r2SCAN meta-GGA run on HfZrB₄ (hafnium zirconium boride) (#47) finished: volume = 10 Å³/atom
MACE-MPA-0 (machine-learned potential) run on HfTa₃Pt₈ intermetallic (#71) finished: volume = 17 Å³/atom
HSE12s run on Sr₃CaF₈ (strontium calcium fluoride) (#139) finished: volume = 15 Å³/atom
r2SCAN meta-GGA run on SrSb₂SnO₆ (#146) (remark: doubtful) finished: volume = 18 Å³/atom